Calculated properties

| crystal | space group | system | theory | remark | single-mode anharmonic fundamental ν01 [1/cm] | first-overtone band position including anharmonicity [1/cm] | anharmonic fundamental ν01 after H → D isotopic substitution [1/cm] | anharmonic isotopic frequency ratio ν_H/νD | relative anharmonic shift from the harmonic wavenumber [%] |
|---|---|---|---|---|---|---|---|---|---|
| ZnTe | F-43m | Al on Zn's site next to interstitial H, charge 0, C3v symmetry, local vibrational mode: the highest of 3, mainly a stretch of Al-H | r²SCAN | the neighbours' giving way would lower it by roughly 1% | 1732 | 3407 | 1255 | 1.380 | -3.3 |
| ZB GaAs | - | H–Se defect pair (Hᵢ–Se_As), charge 0, C3v symmetry, local vibrational mode: the highest of 2, mainly a stretch of Ga-H | r²SCAN | the neighbours' giving way would lower it by roughly 1% | 1656 | 3253 | 1190 | 1.392 | -3.6 |
| zinc-blende InP | F4̄3m, #216 | H–vacancy defect pair (Hᵢ–v_P), charge +2, C3v symmetry, local vibrational mode: the highest of 2, mainly a stretch of In-H | r²SCAN | the neighbours' giving way would lower it by roughly 2% | 1265 | 2439 | 917 | 1.380 | -6.6 |
| 2H-WS₂ | - | H–vacancy defect pair (Hᵢ–v_W), 2H polytype, at the measured lattice, charge -2, Cs symmetry, local vibrational mode: the highest of 3, mainly a stretch of S-H | r²SCAN | - | 2440 | 4754 | 1776 | 1.374 | -4.9 |
| wurtzite AlN | - | H–Mg defect pair (Hᵢ–Mg_Al), charge 0, Cs symmetry, local vibrational mode: the highest of 3, mainly a stretch of N-H | r²SCAN | - | 3078 | 5985 | 2280 | 1.350 | -5.1 |
| wurtzite BeO | - | H–B defect pair (Hᵢ–B_Be), charge -4, C1 symmetry, local vibrational mode: the highest of 2, mainly a stretch of B-H | r²SCAN | the structure may be metastable in r2SCAN; the neighbours' giving way would lower it by roughly 1% | 2819 | 5574 | 2081 | 1.355 | -2.3 |